DFT results

orthorhombic NaGaSSe (I2_12_12_1) | r2SCAN | calculated lowest direct bandgap 2.824 eV
tetragonal CaPtCuSi2 (I-4m2) | PET-OMat-S (machine-learned potential) | bulk elastic modulus 104 GPa